Computed values

Q: What does LDA give for tin silicide (Sn5Si3) (space group P-4m2) (sheared by +1.12% between the [110] and [001] axes)?
A: The average DOS within approximately ±0.2 eV of the Fermi level is 0.111 states/eV per atom.

Q: What does BEEF-vdW give for LiScTiCoCu2Al3 (space group Pm)?
A: The average DOS within approximately ±0.2 eV of the Fermi level is 0.694 states/eV per atom.

Task: estimate the HSE06 result for the Ta-W-Cr compound TaW4Cr4 (space group I4/mmm) ((001) in-plane biaxial strain of +2%, no out-of-plane cell relaxation).
Answer: average DOS within approximately ±0.2 eV of the Fermi level 0.383 states/eV per atom

Q: What does HSE06 give for the Pd-Zn compound Pd2Zn3 (space group P-3m1) (ε_biax = +2% in the (0001) plane)?
A: The average DOS within approximately ±0.2 eV of the Fermi level is 0.266 states/eV per atom.

Task: estimate the PBEsol+SOC result for cubic perovskite BaNbO3 (space group Pm-3m).
Answer: average DOS within approximately ±0.2 eV of the Fermi level 0.247 states/eV per atom

Q: What does PBEsol give for Hf4Ti2SiGe3 (space group Amm2)?
A: The average DOS within approximately ±0.2 eV of the Fermi level is 0.856 states/eV per atom.

Q: What does PBEsol+SOC give for Y2Co5P2 (space group P4/mmm) (remark: doubtful)?
A: The average DOS within approximately ±0.2 eV of the Fermi level is 0.671 states/eV per atom.

Q: What does LDA (VWN) give for RuNi3 (space group Pm-3m)?
A: The average DOS within approximately ±0.2 eV of the Fermi level is 1.794 states/eV per atom.

Task: estimate the PBEsol result for the La-Pd-Pt-Al compound La2Pd4Pt2Al (space group C2/m) (+3.6% strain along the [001] axis, no transverse cell relaxation).
Answer: average DOS within approximately ±0.2 eV of the Fermi level 0.384 states/eV per atom, total energy per atom referenced to zero strain 12.83 meV atom⁻¹ and tension-positive uniaxial stress 5.969 GPa

Q: What does AM05 give for the Ba-Ca-Sn compound BaCa2Sn (space group Cmcm)?
A: The average DOS within approximately ±0.2 eV of the Fermi level is 0.529 states/eV per atom, the Hill-averaged shear modulus GH is 14.00 GPa, the VRH-averaged elastic modulus E is 35.30 GPa, the VRH Poisson's ratio is 0.261, the polycrystalline longitudinal elastic wave velocity vl is 3.453 km/s and the speed of sound (shear waves, polycrystal) is 1.965 km/s.

Q: What does PBEsol give for barium strontium rhodium germanide (BaSrRhGe) (space group R3m) (ε_biax = -3% in the (0001) plane)?
A: The average DOS within approximately ±0.2 eV of the Fermi level is 1.056 states/eV per atom, the total energy per atom referenced to zero strain is 17.97 meV atom⁻¹ and the mean in-plane stress σ∥ (positive = tensile) is -2.974 GPa.

Q: What does r2SCAN+rVV10 give for gold silver sulfide (AuAg2S2) (space group I4/mmm)?
A: The average DOS within approximately ±0.2 eV of the Fermi level is 0.200 states/eV per atom.

Q: What does WC give for the Co-Pt-Cu compound CoPt2Cu3 (space group Pmmm)?
A: The average DOS within approximately ±0.2 eV of the Fermi level is 0.707 states/eV per atom, the spin polarization around the Fermi energy is -48.48 % and the maximum local spin moment is 1.878 Bohr magnetons.

Q: What does PBEsol give for the Au-In compound AuIn4 (space group I41/a)?
A: The average DOS within approximately ±0.2 eV of the Fermi level is 0.410 states/eV per atom.

Q: What does HSE06 give for the Ti-Pt-Cu compound TiPt4Cu (space group F-43m) (constrained to the TiCo4Cu lattice)?
A: The average DOS within approximately ±0.2 eV of the Fermi level is 0.356 states/eV per atom.

Task: estimate the rev-vdW-DF2 result for rhenium germanide (Re3Ge) (space group Pm-3n).
Answer: average DOS within approximately ±0.2 eV of the Fermi level 0.964 states/eV per atom

Task: estimate the r²SCAN result for the Ti-Ir-Al compound Ti2IrAl5 (space group C2/m).
Answer: average DOS within approximately ±0.2 eV of the Fermi level 0.478 states/eV per atom

Task: estimate the HSE06 result for lanthanum iron silicide (LaFeSi) (space group P4/nmm) (ε_biax = +1.5% in the (100) plane).
Answer: average DOS within approximately ±0.2 eV of the Fermi level 0.747 states/eV per atom, total energy per atom referenced to zero strain 3.158 meV atom⁻¹ and mean in-plane stress σ∥ (positive = tensile) 1.637 GPa

Task: estimate the SOGGA result for Pt4CuZn3 (space group I4/mmm) (-3% biaxial strain in the (110) plane).
Answer: average DOS within approximately ±0.2 eV of the Fermi level 0.275 states/eV per atom

Task: estimate the HSE06 result for the Nb-Pt compound NbPt2 (space group Immm).
Answer: average DOS within approximately ±0.2 eV of the Fermi level 0.412 states/eV per atom and mean Fermi velocity ⟨vF⟩ 7.988 10⁵ m/s

Task: estimate the r2SCAN+rVV10 result for niobium tin selenide (NbSnSe4) (space group C2/m) (constrained to the NbSnS4 lattice).
Answer: average DOS within approximately ±0.2 eV of the Fermi level 0.341 states/eV per atom

Q: What does PBEsol give for lanthanum ruthenium germanide (LaRuGe3) (space group I4mm) (constrained to the LaFeGe3 lattice)?
A: The average DOS within approximately ±0.2 eV of the Fermi level is 0.356 states/eV per atom.

Task: estimate the PBEsol result for the Ni-Pt compound Ni7Pt (space group P4/mmm) (constrained to the Fe7Pt lattice).
Answer: average DOS within approximately ±0.2 eV of the Fermi level 1.806 states/eV per atom, spin polarization around the Fermi energy -63.94 % and maximum local spin moment 0.658 Bohr magnetons

Task: estimate the r²SCAN result for Mg3Y3PtAuAl (space group P-6) (remark: doubtful).
Answer: average DOS within approximately ±0.2 eV of the Fermi level 0.697 states/eV per atom